{"formula": "Cs2CaTeS", "sg": "Ima2", "xc": "LDA", "V/N [Å3/atom]": 40.3}
{"formula": "niobium tantalum carbide (NbTa2C2)", "sg": "R-3m, #166", "xc": "r2SCAN+SOC", "V/N [Å3/atom]": 12.8}